Relaxed structures from a DFT study of interstitial O near the interface of SiO2 on 4H-SiC(11-20)

They can include metastable forms and reference structures, such as a clean host or a free molecule. Learned potentials proposed many of the starting structures, and made any amorphous part.

A periodic cell (C80H4O58Si106, charge -2), relaxed in r2SCAN:
248
Lattice="10.6618 0 0 0 10.0772 0 0.455 0.5969 26.1351" pbc="T T T"
C 8.098 2.127 0.513
Si 2.797 0.169 0.615
C 2.804 2.09 0.592
C 4.548 7.089 0.645
C 6.418 9.529 0.617
Si 8.116 0.224 0.711
Si 4.565 5.198 0.702
C 10.045 7.236 0.728
Si 6.34 7.635 0.659
C 1.079 9.528 0.747
Si 1.004 2.646 0.762
Si 6.324 2.739 0.758
C 0.924 4.544 0.763
C 6.333 4.611 0.799
Si 9.915 5.367 0.773
Si 1.171 7.684 0.875
Si 9.01 2.744 2.132
Si 0.119 0.186 2.218
Si 5.441 0.165 2.155
C 5.451 2.053 2.242
Si 3.685 2.683 2.18
C 3.676 4.567 2.217
C 7.267 7.12 2.208
Si 3.714 7.726 2.236
Si 9.042 7.785 2.225
C 3.668 9.63 2.18
C 9.009 9.672 2.219
C 0.106 2.07 2.251
C 9.02 4.635 2.251
Si 1.904 5.176 2.276
Si 7.242 5.238 2.296
C 1.976 7.047 2.355
Si 2.793 0.183 3.738
C 2.782 2.075 3.725
C 8.122 2.104 3.706
C 1.02 9.624 3.75
C 6.349 9.632 3.71
Si 8.12 0.21 3.753
Si 1.001 2.695 3.788
Si 6.339 2.697 3.774
C 1.008 4.577 3.799
C 6.34 4.587 3.792
Si 4.569 5.215 3.764
Si 9.902 5.228 3.796
C 4.606 7.115 3.75
C 9.909 7.13 3.767
Si 1.029 7.734 3.814
Si 6.373 7.748 3.754
Si 0.124 0.184 5.305
Si 5.455 0.184 5.279
C 0.116 2.075 5.31
C 5.451 2.076 5.298
Si 3.672 2.7 5.284
Si 9.005 2.709 5.288
C 3.677 4.59 5.285
C 9.009 4.597 5.311
Si 1.903 5.219 5.33
Si 7.234 5.224 5.322
C 1.914 7.115 5.329
C 7.248 7.121 5.287
Si 3.692 7.742 5.289
Si 9.017 7.75 5.309
C 3.679 9.63 5.27
C 9.005 9.641 5.285
Si 2.788 0.187 6.827
Si 8.118 0.19 6.839
C 2.781 2.08 6.812
C 8.114 2.084 6.822
C 6.343 4.594 6.837
Si 4.567 5.225 6.826
C 4.579 7.12 6.8
C 9.907 7.123 6.833
Si 6.353 7.746 6.83
C 1.01 9.633 6.835
C 6.342 9.634 6.813
Si 1.004 2.703 6.861
Si 6.335 2.704 6.851
C 1.011 4.592 6.852
Si 9.9 5.226 6.855
Si 1.021 7.744 6.864
C 3.673 4.59 8.333
C 7.247 7.122 8.349
Si 3.685 7.749 8.34
C 3.671 9.638 8.35
C 5.444 2.083 8.377
C 10.775 2.083 8.393
Si 3.663 2.704 8.37
Si 9 2.708 8.386
C 9.012 4.596 8.373
Si 1.9 5.224 8.402
Si 7.238 5.227 8.378
C 1.912 7.121 8.38
Si 9.021 7.747 8.384
C 9.005 9.636 8.367
Si 5.448 10.265 8.373
Si 10.782 10.266 8.395
C 4.579 7.119 9.824
C 2.769 2.09 9.888
C 8.103 2.083 9.911
Si 6.326 2.708 9.943
C 1.015 4.598 9.934
C 6.346 4.598 9.891
Si 4.564 5.225 9.861
Si 9.909 5.226 9.925
C 9.928 7.122 9.899
Si 1.035 7.745 9.942
Si 6.356 7.745 9.897
C 1.005 9.638 9.92
C 6.335 9.636 9.9
Si 2.775 10.283 9.91
Si 8.113 10.264 9.923
Si 0.996 2.711 9.962
C 3.679 4.579 11.364
C 9.021 4.59 11.44
Si 7.252 5.224 11.435
C 7.306 7.121 11.389
Si 3.699 7.79 11.357
C 9.004 9.64 11.446
C 3.656 9.653 11.415
C 5.423 2.083 11.468
C 10.754 2.087 11.508
Si 3.65 2.697 11.46
Si 8.983 2.707 11.47
Si 1.915 5.228 11.509
C 1.928 7.125 11.466
Si 9.057 7.747 11.452
Si 5.427 10.275 11.457
Si 10.78 10.27 11.491
Si 4.645 5.369 12.728
C 4.758 7.215 12.686
C 2.734 2.031 12.919
C 6.31 4.585 12.942
Si 6.424 7.816 12.895
C 8.04 2.081 12.986
Si 9.936 5.227 12.992
C 9.919 7.113 12.996
C 0.979 9.62 13.02
C 6.334 9.676 12.968
Si 2.761 10.219 13.018
Si 8.086 10.268 12.993
Si 1.022 2.735 13.08
Si 6.24 2.69 13.081
C 1.061 4.606 13.062
Si 1.049 7.726 13.067
O 3.557 5.654 13.89
Si 3.787 7.442 14.289
Si 8.932 2.752 14.434
C 3.73 9.371 14.449
C 8.939 4.624 14.462
Si 7.164 5.282 14.451
C 7.212 7.148 14.461
Si 8.964 7.707 14.52
C 8.98 9.567 14.472
Si 10.698 10.232 14.542
C 10.678 2.055 14.599
C 1.937 7.197 14.593
Si 5.42 10.154 14.578
C 5.29 1.961 14.654
Si 3.396 2.354 14.654
Si 2.041 5.188 14.736
H 2.679 1.265 15.358
C 3.205 3.911 15.444
H 8.467 9.94 15.367
O 6.227 4.879 15.694
O 4.727 7.17 15.67
O 0.776 5.109 15.823
O 3.134 9.341 15.808
O 6.174 9.399 15.842
O 8.383 2.331 15.941
Si 9.876 5.347 15.915
O 9.557 6.961 15.891
Si 6.222 7.751 15.935
Si 1.778 8.398 15.944
O 0.598 9.533 15.908
O 10.92 2.446 16.025
O 5.533 2.507 15.994
Si 4.835 4.046 16.119
Si 9.584 2.833 16.93
O 9.437 4.443 17.221
O 6.885 7.416 17.417
O 1.654 7.605 17.357
O 4.694 4.678 17.62
O 9.531 2.095 18.347
Si 1.775 7.736 18.934
Si 7.178 8.04 18.884
O 8.636 8.784 18.957
Si 4.712 4.254 19.122
O 3.358 7.964 19.231
O 5.905 9.013 19.18
O 4.198 2.75 19.357
O 0.682 8.852 19.398
O 6.248 4.317 19.598
O 3.71 10.377 19.634
O 1.462 6.409 19.832
Si 4.439 8.979 19.848
Si 9.32 2.073 19.93
O 3.819 5.22 20.049
Si 9.864 9.149 19.97
O 7.235 7.012 20.148
Si 3.379 1.719 20.242
O 1.8 2.039 20.229
O 9.752 0.612 20.415
O 7.806 2.365 20.397
O 10.216 3.165 20.716
Si 2.501 5.673 20.836
Si 6.968 3.654 20.861
Si 1.034 2.969 21.301
O 9.733 8.371 21.381
O 4.623 8.63 21.422
O 1.735 4.408 21.48
O 7.837 4.847 21.507
Si 7.207 6.33 21.613
O 3.756 1.746 21.816
O 5.868 3.252 21.954
O 3.027 6.614 22.061
O 5.681 6.34 22.183
Si 4.434 7.354 22.39
Si 5.003 2.157 22.728
O 1.03 2.273 22.785
O 8.098 7.034 22.77
Si 9.008 8.36 22.808
O 5.897 0.861 23.011
O 8.042 9.609 23.12
Si 7.21 0.652 23.926
O 8.063 2.036 23.929
O 4.437 7.895 23.914
O 10.041 3.764 24.032
O 10.151 8.288 23.961
O 4.486 2.799 24.104
Si 0.86 3.124 24.148
O 2.219 4.023 24.339
O 7.593 4.568 24.434
Si 8.643 3.31 24.741
Si 3.621 3.658 25.136
Si 3.966 8.363 25.371
Si 10.302 8.99 25.399
O 6.483 10.465 25.381
O 4.322 5.086 25.513
Si 7.768 5.808 25.494
O 7.451 7.433 25.462
O 0.966 9.967 25.517
O 3.867 10.003 25.473
O 9.147 10.125 25.52
O 0.754 2.457 25.627
H 6.016 2.895 25.726
O 9.379 5.664 25.663
O 2.473 7.758 25.69
H 1.904 5.535 26.026

A periodic cell (C80H4O58Si106), relaxed in r2SCAN:
248
Lattice="10.6618 0 0 0 10.0772 0 0.455 0.5969 26.1351" pbc="T T T"
C 8.095 2.114 0.514
Si 2.799 0.155 0.616
C 2.815 2.077 0.577
C 6.411 9.519 0.614
Si 8.111 0.212 0.711
Si 4.563 5.188 0.715
C 4.546 7.077 0.666
C 10.044 7.221 0.738
Si 6.335 7.623 0.66
Si 1.009 2.63 0.751
Si 6.321 2.723 0.76
C 0.922 4.528 0.758
C 6.327 4.595 0.805
Si 9.911 5.351 0.771
C 1.082 9.513 0.752
Si 1.17 7.668 0.881
Si 9.01 2.727 2.125
Si 5.438 0.147 2.158
Si 0.117 0.169 2.217
C 5.451 2.035 2.248
C 0.108 2.052 2.245
Si 3.687 2.666 2.177
C 3.674 4.549 2.231
C 7.262 7.105 2.216
Si 9.038 7.768 2.229
C 3.666 9.614 2.192
C 9.006 9.655 2.223
C 9.016 4.617 2.252
Si 1.901 5.158 2.268
Si 7.238 5.221 2.297
Si 3.71 7.71 2.25
C 1.974 7.028 2.364
Si 2.79 0.163 3.743
C 2.782 2.055 3.731
C 8.121 2.083 3.707
C 6.346 9.611 3.72
Si 8.117 0.19 3.751
Si 1 2.675 3.778
Si 6.338 2.678 3.773
C 1.003 4.556 3.792
C 6.336 4.568 3.8
Si 4.565 5.195 3.774
Si 9.897 5.208 3.789
C 4.601 7.095 3.774
C 9.904 7.11 3.776
Si 1.025 7.714 3.815
Si 6.368 7.728 3.76
C 1.017 9.604 3.756
Si 0.121 0.16 5.299
Si 5.452 0.161 5.28
C 0.114 2.05 5.306
C 5.449 2.054 5.305
Si 3.671 2.677 5.285
Si 9.002 2.686 5.277
C 3.673 4.567 5.307
C 9.001 4.573 5.31
Si 1.898 5.196 5.309
Si 7.227 5.202 5.324
C 1.91 7.092 5.338
C 7.24 7.098 5.305
Si 3.687 7.718 5.307
Si 9.011 7.727 5.309
C 3.677 9.607 5.288
C 9.002 9.617 5.292
Si 2.787 0.16 6.835
Si 8.115 0.163 6.833
C 2.78 2.055 6.828
C 8.109 2.056 6.821
Si 1.001 2.676 6.841
Si 6.333 2.679 6.846
C 1.002 4.564 6.824
Si 4.562 5.199 6.847
Si 9.891 5.2 6.837
C 4.571 7.094 6.843
C 9.9 7.097 6.845
Si 6.345 7.721 6.84
C 1.009 9.606 6.841
C 6.339 9.608 6.828
C 6.334 4.568 6.853
Si 1.016 7.719 6.862
Si 1.892 5.196 8.343
C 10.77 2.047 8.38
C 5.441 2.056 8.386
Si 3.664 2.679 8.373
Si 8.994 2.677 8.367
C 3.667 4.568 8.382
C 8.991 4.566 8.362
Si 7.218 5.2 8.385
C 1.905 7.092 8.393
C 7.234 7.096 8.379
Si 3.68 7.717 8.38
Si 9.011 7.718 8.381
C 3.673 9.607 8.379
C 9.002 9.605 8.374
Si 5.449 10.238 8.375
Si 10.779 10.233 8.383
C 0.995 4.553 9.833
C 8.097 2.048 9.905
C 2.776 2.054 9.912
Si 0.995 2.668 9.917
Si 6.322 2.68 9.931
C 6.316 4.569 9.92
Si 4.552 5.201 9.931
Si 9.883 5.195 9.884
C 4.575 7.095 9.914
C 9.909 7.09 9.914
Si 1.022 7.717 9.939
Si 6.351 7.723 9.918
C 1.009 9.604 9.926
C 6.335 9.612 9.919
Si 2.784 10.235 9.925
Si 8.114 10.232 9.913
Si 1.891 5.182 11.333
Si 8.976 2.67 11.439
C 8.945 4.556 11.388
Si 7.2 5.206 11.447
C 7.264 7.102 11.448
C 10.75 2.038 11.473
C 5.433 2.071 11.488
Si 3.656 2.686 11.452
C 3.668 4.568 11.49
C 1.918 7.076 11.47
Si 3.688 7.709 11.451
Si 9.048 7.722 11.46
C 3.673 9.605 11.47
C 9.004 9.605 11.453
Si 10.786 10.216 11.479
Si 5.441 10.253 11.463
C 0.883 4.492 12.727
Si 9.833 5.201 12.877
C 8.075 2.049 12.989
C 2.741 2.059 12.956
Si 0.99 2.657 13.012
Si 6.323 2.71 13.042
C 6.363 4.594 13.041
C 4.63 7.074 12.951
C 9.958 7.078 12.996
Si 6.385 7.748 12.969
C 1.019 9.585 13.033
C 6.32 9.64 12.994
Si 2.778 10.245 13.016
Si 8.099 10.223 12.99
Si 4.564 5.195 13.065
Si 1.116 7.653 13.105
O 1.529 5.397 13.606
Si 8.976 2.732 14.43
Si 3.56 2.648 14.501
C 9.076 4.613 14.475
Si 7.316 5.316 14.518
C 7.281 7.176 14.514
Si 9.047 7.69 14.52
Si 3.909 7.782 14.473
C 9.02 9.547 14.469
C 3.771 9.619 14.52
Si 10.716 10.229 14.52
C 10.712 2.044 14.563
C 5.364 2.083 14.589
Si 5.496 10.274 14.586
C 3.804 4.551 14.733
C 2.156 7.387 14.752
Si 2.216 5.558 15.066
H 8.523 9.915 15.375
H 2.869 2.138 15.697
O 9.74 6.928 15.848
O 4.816 7.347 15.799
O 6.269 9.526 15.837
O 8.452 2.321 15.948
O 5.574 2.69 15.911
O 6.53 5.023 15.921
Si 10.067 5.322 15.943
O 0.603 9.616 15.931
O 3.146 9.702 15.864
O 0.335 2.493 15.957
Si 6.362 7.88 15.998
Si 5.103 4.272 16.058
O 1.039 5.125 16.091
Si 1.881 8.634 16.073
Si 9.674 2.805 16.928
O 9.561 4.42 17.209
O 1.748 7.804 17.441
O 4.43 4.627 17.473
O 7.012 7.553 17.451
O 9.687 2.052 18.327
Si 7.23 8.162 18.95
Si 4.6 4.276 19.031
Si 1.8 7.864 19.043
O 8.678 8.907 19.006
O 5.92 9.096 19.196
O 4.109 2.777 19.288
O 3.391 8.009 19.332
O 6.159 4.369 19.41
O 0.714 8.99 19.474
O 3.714 10.417 19.666
Si 9.34 2.135 19.902
O 3.737 5.272 19.931
O 1.426 6.508 19.856
Si 4.476 9.043 19.92
Si 9.886 9.251 20.055
O 1.759 2.072 20.219
O 7.788 2.463 20.153
O 7.254 7.099 20.163
Si 3.338 1.761 20.25
O 9.726 0.706 20.507
O 10.196 3.252 20.688
Si 6.917 3.706 20.679
Si 2.478 5.726 20.823
Si 1.006 3.019 21.296
O 7.794 4.868 21.357
O 9.741 8.42 21.42
O 1.731 4.451 21.454
O 4.685 8.682 21.479
Si 7.214 6.351 21.598
O 3.73 1.818 21.812
O 5.848 3.25 21.778
O 3.056 6.646 22.029
O 5.687 6.347 22.155
Si 4.459 7.374 22.406
Si 5.019 2.219 22.68
O 1.005 2.306 22.761
O 8.131 6.997 22.76
Si 8.996 8.354 22.841
O 5.901 0.921 22.989
O 7.99 9.573 23.142
Si 7.192 0.66 23.926
O 8.079 2.023 23.924
O 4.452 7.868 23.938
O 4.551 2.908 24.049
O 10.038 3.772 24.041
O 10.143 8.273 23.981
Si 0.855 3.127 24.147
O 2.225 4.009 24.329
O 7.585 4.557 24.428
Si 8.642 3.302 24.74
Si 3.635 3.666 25.122
Si 3.967 8.345 25.389
Si 10.301 8.979 25.415
O 6.471 10.473 25.383
O 4.306 5.099 25.529
Si 7.758 5.793 25.495
O 7.439 7.418 25.462
O 0.968 9.951 25.526
O 3.871 9.985 25.479
O 9.146 10.113 25.526
O 0.756 2.442 25.617
H 6.007 2.88 25.733
O 9.369 5.654 25.668
O 2.473 7.74 25.699
H 1.899 5.522 26.02

A periodic cell (C80H4O58Si106), relaxed in r2SCAN:
248
Lattice="10.6618 0 0 0 10.0772 0 0.455 0.5969 26.1351" pbc="T T T"
C 8.104 2.121 0.516
Si 2.805 0.163 0.613
C 2.824 2.085 0.582
C 6.42 9.527 0.611
Si 8.121 0.219 0.707
Si 4.572 5.196 0.712
C 4.553 7.085 0.653
C 10.051 7.229 0.735
Si 6.344 7.631 0.656
C 1.087 9.521 0.749
Si 1.02 2.641 0.765
Si 6.331 2.732 0.762
C 0.934 4.538 0.772
C 6.338 4.604 0.808
Si 9.922 5.36 0.777
Si 1.176 7.677 0.881
Si 9.021 2.737 2.13
Si 0.127 0.18 2.217
Si 5.449 0.158 2.155
Si 3.698 2.676 2.179
C 3.686 4.56 2.234
C 7.271 7.115 2.214
Si 3.72 7.72 2.242
Si 9.048 7.779 2.227
C 3.676 9.624 2.187
C 9.015 9.666 2.222
C 5.463 2.046 2.251
C 0.12 2.064 2.257
C 9.028 4.628 2.262
Si 1.912 5.17 2.282
Si 7.25 5.232 2.3
C 1.984 7.041 2.365
Si 2.802 0.175 3.739
C 2.795 2.068 3.733
C 8.134 2.096 3.714
C 6.358 9.624 3.718
Si 8.129 0.203 3.752
Si 1.013 2.688 3.789
Si 6.352 2.69 3.776
C 1.018 4.57 3.813
C 6.35 4.58 3.807
Si 4.579 5.207 3.776
Si 9.911 5.221 3.8
C 4.613 7.107 3.766
C 9.916 7.123 3.777
Si 1.037 7.727 3.817
Si 6.381 7.74 3.757
C 1.028 9.617 3.757
Si 0.134 0.176 5.303
Si 5.466 0.175 5.278
C 0.129 2.067 5.321
C 5.465 2.068 5.309
Si 3.686 2.691 5.285
Si 9.018 2.701 5.287
C 3.689 4.581 5.314
C 9.02 4.588 5.327
Si 1.914 5.211 5.335
Si 7.244 5.216 5.33
C 1.923 7.107 5.342
C 7.255 7.112 5.303
Si 3.701 7.732 5.297
Si 9.026 7.742 5.31
C 3.69 9.62 5.282
C 9.015 9.633 5.294
Si 2.8 0.175 6.826
Si 8.129 0.18 6.835
C 2.797 2.071 6.826
C 8.127 2.075 6.833
Si 6.35 2.694 6.85
C 4.588 7.108 6.827
C 9.915 7.114 6.848
Si 6.362 7.735 6.837
C 1.022 9.624 6.845
C 6.353 9.624 6.825
Si 1.018 2.694 6.858
C 1.024 4.582 6.87
C 6.355 4.584 6.863
Si 4.58 5.214 6.853
Si 9.911 5.217 6.859
Si 1.03 7.735 6.864
C 5.46 2.071 8.39
C 10.787 2.074 8.402
Si 3.682 2.698 8.366
Si 9.013 2.698 8.382
C 3.692 4.584 8.395
C 9.022 4.586 8.393
Si 1.916 5.215 8.406
Si 7.247 5.217 8.395
C 1.922 7.111 8.394
C 7.253 7.111 8.375
Si 3.697 7.729 8.356
Si 9.028 7.737 8.384
C 3.686 9.62 8.365
C 9.014 9.626 8.375
Si 5.462 10.252 8.371
Si 10.79 10.256 8.387
C 2.776 2.067 9.881
C 8.122 2.073 9.924
Si 1.01 2.702 9.947
Si 6.346 2.696 9.935
C 6.359 4.586 9.935
Si 4.584 5.207 9.942
Si 9.915 5.218 9.928
C 4.587 7.103 9.88
C 9.931 7.111 9.916
Si 1.037 7.734 9.931
Si 6.368 7.731 9.912
C 1.013 9.627 9.928
C 6.348 9.621 9.914
Si 2.781 10.268 9.893
Si 8.127 10.253 9.916
C 1.03 4.588 9.951
Si 3.654 2.635 11.421
C 7.296 7.111 11.439
Si 3.679 7.806 11.354
C 3.664 9.667 11.426
Si 5.447 10.266 11.448
C 5.449 2.068 11.476
C 10.78 2.087 11.513
Si 9.012 2.703 11.461
C 3.687 4.516 11.468
C 9.028 4.589 11.462
Si 1.933 5.213 11.496
Si 7.242 5.21 11.473
C 1.941 7.111 11.469
Si 9.065 7.738 11.456
C 9.014 9.627 11.45
Si 10.789 10.262 11.477
C 4.68 7.474 12.836
C 2.731 2.015 12.921
Si 6.457 7.835 12.941
C 8.117 2.054 12.996
Si 6.359 2.639 13.044
C 6.369 4.518 13.02
Si 9.941 5.237 12.984
C 9.953 7.116 13.01
Si 1.078 7.742 13.037
C 0.992 9.617 13.021
C 6.334 9.698 12.987
Si 2.755 10.227 13.005
Si 8.109 10.252 12.986
Si 1.024 2.729 13.072
C 1.077 4.628 13.064
Si 4.532 4.732 13.105
O 4.313 6.262 13.532
Si 3.841 7.772 14.434
Si 3.525 2.418 14.523
Si 8.98 2.744 14.454
C 9.01 4.622 14.49
Si 7.241 5.296 14.5
C 7.242 7.162 14.498
Si 9.01 7.704 14.533
C 8.983 9.56 14.467
Si 10.691 10.22 14.528
C 5.373 2.014 14.588
C 10.722 2.043 14.6
Si 1.987 5.31 14.634
C 2.067 7.225 14.568
C 3.684 9.589 14.568
Si 5.456 10.219 14.606
C 3.629 4.265 14.705
H 8.485 9.941 15.367
H 2.858 1.767 15.66
O 6.359 5.008 15.844
O 0.926 5.07 15.843
O 4.744 7.35 15.774
O 6.244 9.481 15.846
O 5.52 2.635 15.913
Si 9.983 5.323 15.932
O 9.671 6.933 15.87
O 0.523 9.469 15.892
O 3.009 9.53 15.887
O 8.451 2.337 15.969
O 0.338 2.441 16.009
Si 4.961 4.196 16.03
Si 6.293 7.833 15.987
Si 1.757 8.42 15.997
Si 9.677 2.805 16.956
O 9.574 4.425 17.233
O 6.951 7.477 17.434
O 1.625 7.597 17.372
O 4.348 4.57 17.463
O 9.67 2.061 18.354
Si 7.166 8.113 18.924
Si 4.554 4.253 19.023
Si 1.724 7.779 18.969
O 8.609 8.866 18.984
O 5.852 9.045 19.142
O 3.31 8.001 19.223
O 4.038 2.772 19.318
O 6.122 4.326 19.383
O 0.638 8.916 19.378
O 3.681 10.399 19.639
Si 9.309 2.103 19.926
O 3.729 5.284 19.925
O 1.389 6.461 19.86
Si 4.404 8.999 19.856
Si 9.835 9.201 20.013
O 7.757 2.438 20.171
O 7.194 7.075 20.158
Si 3.3 1.72 20.263
O 1.714 2.001 20.252
O 9.687 0.653 20.48
O 10.162 3.199 20.745
Si 6.876 3.688 20.667
Si 2.454 5.692 20.82
Si 0.985 2.971 21.32
O 7.749 4.853 21.347
O 1.728 4.398 21.439
O 9.723 8.384 21.393
O 4.61 8.627 21.414
Si 7.178 6.338 21.599
O 3.712 1.76 21.822
O 5.799 3.241 21.763
O 3.018 6.606 22.039
O 5.658 6.335 22.174
Si 4.416 7.353 22.391
Si 4.999 2.196 22.677
O 8.107 6.992 22.749
O 1.008 2.28 22.796
Si 8.989 8.343 22.824
O 5.906 0.914 22.984
O 7.997 9.574 23.132
Si 7.199 0.66 23.92
O 8.081 2.027 23.923
O 4.423 7.89 23.911
O 4.539 2.891 24.048
O 10.045 3.774 24.046
O 10.137 8.273 23.969
Si 0.86 3.126 24.164
O 2.227 4.015 24.338
O 7.594 4.563 24.431
Si 8.646 3.305 24.741
Si 3.64 3.667 25.122
Si 3.967 8.355 25.376
Si 10.306 8.982 25.403
O 6.479 10.474 25.378
O 4.318 5.098 25.527
Si 7.77 5.799 25.498
O 7.451 7.424 25.46
O 0.972 9.958 25.521
O 3.875 9.994 25.475
O 9.153 10.118 25.521
O 0.759 2.452 25.638
H 6.017 2.887 25.735
O 9.38 5.656 25.675
O 2.477 7.747 25.699
H 1.916 5.531 26.037

A periodic cell (C80H4O58Si106, charge +1, net moment 1 μB), relaxed in r2SCAN:
248
Lattice="10.6618 0 0 0 10.0772 0 0.455 0.5969 26.1351" pbc="T T T"
C 8.1 2.132 0.509
Si 2.799 0.177 0.607
C 2.809 2.096 0.587
C 4.548 7.095 0.648
Si 6.34 7.64 0.649
C 6.419 9.535 0.606
Si 8.118 0.231 0.7
Si 6.326 2.743 0.749
Si 4.566 5.204 0.694
C 10.046 7.24 0.728
C 1.081 9.534 0.743
Si 1.009 2.653 0.758
C 0.926 4.549 0.761
C 6.332 4.615 0.795
Si 9.916 5.372 0.763
Si 1.171 7.687 0.873
Si 5.443 0.171 2.143
Si 9.013 2.749 2.119
Si 0.12 0.192 2.211
C 5.454 2.058 2.241
Si 3.689 2.689 2.17
C 3.678 4.572 2.217
C 9.021 4.64 2.25
C 7.267 7.126 2.207
Si 3.715 7.732 2.231
Si 9.042 7.79 2.217
C 3.669 9.636 2.18
C 9.011 9.677 2.216
C 0.11 2.075 2.252
Si 1.905 5.183 2.267
Si 7.243 5.243 2.284
C 1.978 7.053 2.358
Si 2.795 0.189 3.729
Si 8.121 0.216 3.741
C 2.786 2.08 3.726
C 8.125 2.109 3.706
Si 6.374 7.753 3.743
C 6.351 9.636 3.708
Si 1.005 2.701 3.778
Si 6.344 2.703 3.762
C 1.01 4.582 3.801
C 6.342 4.592 3.791
Si 4.571 5.221 3.752
Si 9.904 5.234 3.784
C 4.607 7.12 3.756
C 9.911 7.135 3.769
Si 1.03 7.74 3.806
C 1.022 9.63 3.75
Si 0.126 0.19 5.292
Si 5.457 0.189 5.264
C 0.12 2.08 5.313
C 5.455 2.081 5.299
Si 3.676 2.705 5.27
Si 9.009 2.715 5.272
C 3.68 4.594 5.287
C 9.012 4.601 5.313
Si 1.907 5.226 5.317
Si 7.238 5.231 5.306
C 1.917 7.12 5.333
C 7.249 7.126 5.29
Si 3.694 7.747 5.282
Si 9.019 7.756 5.297
C 3.682 9.634 5.273
C 9.007 9.646 5.285
Si 2.79 0.191 6.812
Si 8.121 0.195 6.823
C 2.785 2.083 6.816
C 8.118 2.089 6.824
Si 1.009 2.709 6.846
Si 6.342 2.71 6.832
C 6.347 4.598 6.839
Si 4.573 5.23 6.809
Si 9.905 5.233 6.839
C 4.58 7.124 6.813
C 9.909 7.128 6.838
Si 6.355 7.751 6.817
C 1.013 9.638 6.837
C 6.345 9.639 6.814
C 1.015 4.597 6.858
Si 1.022 7.75 6.851
Si 3.669 2.709 8.35
C 3.679 4.594 8.337
Si 3.687 7.752 8.337
Si 5.452 0.191 8.355
Si 10.783 0.195 8.377
C 5.448 2.086 8.379
C 10.78 2.089 8.397
Si 9.006 2.714 8.366
C 9.019 4.601 8.378
Si 1.907 5.231 8.386
Si 7.246 5.234 8.357
C 1.914 7.127 8.386
C 7.248 7.127 8.356
Si 9.022 7.753 8.37
C 3.676 9.64 8.354
C 9.007 9.641 8.367
Si 4.574 5.23 9.838
C 2.774 2.089 9.89
C 8.11 2.087 9.913
Si 1.001 2.717 9.941
Si 6.337 2.714 9.912
C 1.027 4.602 9.945
C 6.356 4.602 9.895
Si 9.921 5.233 9.905
C 4.583 7.124 9.853
C 9.921 7.127 9.909
Si 1.027 7.752 9.92
Si 6.362 7.751 9.883
C 1.005 9.645 9.922
C 6.339 9.64 9.901
Si 2.776 10.278 9.886
Si 8.118 10.268 9.904
Si 3.655 2.703 11.42
Si 8.992 2.713 11.448
C 3.687 4.585 11.369
C 9.046 4.596 11.443
Si 7.287 5.229 11.403
C 7.29 7.125 11.411
Si 3.688 7.778 11.362
Si 9.054 7.755 11.447
C 3.662 9.649 11.419
C 9.003 9.644 11.446
Si 5.433 10.274 11.432
C 5.425 2.086 11.471
C 10.762 2.096 11.517
Si 1.919 5.239 11.492
C 1.922 7.132 11.463
Si 10.777 10.274 11.471
Si 4.709 5.316 12.696
C 4.681 7.155 12.778
C 2.723 2.048 12.922
C 6.372 4.584 12.929
Si 6.399 7.789 12.91
C 8.053 2.07 12.988
Si 6.296 2.708 13.011
Si 9.924 5.244 12.99
C 9.931 7.127 13.016
Si 1.058 7.743 13.029
C 0.983 9.629 13.02
C 6.316 9.663 12.965
Si 2.75 10.229 12.965
Si 8.087 10.256 12.977
Si 0.992 2.744 13.077
C 1.067 4.632 13.093
O 3.872 5.217 14.081
Si 8.931 2.748 14.443
Si 7.196 5.299 14.449
Si 3.854 7.565 14.366
Si 3.458 2.457 14.536
C 8.95 4.627 14.476
C 7.205 7.159 14.481
Si 8.965 7.718 14.529
C 3.706 9.484 14.464
C 8.965 9.575 14.47
Si 10.684 10.228 14.534
C 5.312 2.01 14.642
C 10.681 2.056 14.611
C 2.044 7.184 14.565
Si 5.467 10.176 14.564
Si 1.85 5.29 14.756
C 3.425 4.257 15.083
H 8.469 9.96 15.37
H 2.817 1.749 15.66
O 6.273 4.906 15.739
O 4.737 7.242 15.73
O 6.186 9.444 15.84
O 3.073 9.462 15.764
O 8.372 2.321 15.938
O 0.749 5.137 15.922
O 9.553 6.965 15.9
O 0.566 9.477 15.881
O 5.483 2.538 15.969
O 10.912 2.477 16.022
Si 9.817 5.349 15.969
Si 6.267 7.795 15.985
Si 1.781 8.405 15.969
Si 4.938 4.119 16.2
Si 9.561 2.811 16.962
O 9.385 4.424 17.241
O 1.7 7.595 17.346
O 6.914 7.437 17.432
O 4.501 4.564 17.65
O 9.539 2.056 18.35
Si 7.182 8.055 18.934
Si 1.79 7.724 18.954
O 8.641 8.782 18.969
Si 4.665 4.199 19.199
O 3.378 7.943 19.205
O 5.895 9.022 19.164
O 4.147 2.706 19.398
O 0.679 8.834 19.363
O 6.234 4.27 19.512
O 3.674 10.345 19.642
O 1.47 6.389 19.82
Si 4.438 8.965 19.863
Si 9.315 2.05 19.951
Si 9.875 9.132 19.991
O 3.813 5.216 20.078
O 7.207 7.004 20.16
Si 3.335 1.667 20.299
O 1.763 2.006 20.251
O 9.763 0.595 20.425
O 7.788 2.345 20.354
O 10.197 3.162 20.71
Si 6.944 3.631 20.82
Si 2.483 5.663 20.87
Si 1.007 2.952 21.322
O 9.75 8.341 21.384
O 4.631 8.604 21.421
O 1.719 4.39 21.478
O 7.799 4.825 21.468
Si 7.191 6.312 21.632
O 3.724 1.69 21.86
O 5.801 3.229 21.863
O 3.01 6.617 22.072
O 5.666 6.316 22.195
Si 4.428 7.341 22.409
Si 4.996 2.144 22.726
O 1.006 2.259 22.797
O 8.103 7.013 22.766
Si 9.013 8.343 22.815
O 5.918 0.868 22.995
O 8.048 9.597 23.109
Si 7.225 0.65 23.917
O 8.075 2.036 23.918
O 4.44 7.896 23.92
O 10.044 3.777 24.033
O 10.156 8.276 23.964
O 4.513 2.824 24.093
Si 0.855 3.123 24.156
O 2.222 4.011 24.332
O 7.589 4.57 24.426
Si 8.645 3.315 24.73
Si 3.628 3.663 25.127
Si 3.966 8.37 25.373
Si 10.304 8.991 25.395
O 6.489 10.469 25.372
O 4.317 5.095 25.511
Si 7.766 5.811 25.484
O 7.449 7.437 25.456
O 0.968 9.973 25.521
O 3.872 10.009 25.471
O 9.15 10.127 25.513
O 0.748 2.459 25.636
H 6.015 2.889 25.725
O 9.376 5.667 25.661
O 2.475 7.762 25.693
H 1.908 5.539 26.023
